compound, space group, case, theory, remark, result
cubic Ti4Mn4VFe3Al4, "P-43m, cubic", -, DFT-PBEsol, doubtful, N(E) within ~0.4 eV of E_F 0.943 states/eV per atom; spin polarization near E_F -51.26 %; largest atomic spin magnetic moment 1.790 Bohr magnetons
RuPtAl2, P4/mmm, "Pd substituting for Pt, 1 in 8", DFT-r2SCAN, -, N(E) within ~0.4 eV of E_F 0.172 states/eV per atom